First-principles data

rev-vdW-DF2 predicts that the band of the bend of SiH bonded to three Si (4 modes per cell) at the reacting site after the step O-H* + MoO2Cl2 → O-MoO2Cl* + HCl on 2×1-reconstructed (100) face of silicon with each row consisting of identically oriented OH–Si–Si–H dimers (1.2 nm² surface cell) (remark: the product may have lower forms) has an intensity-weighted band centre (harmonic) of 589 cm⁻¹.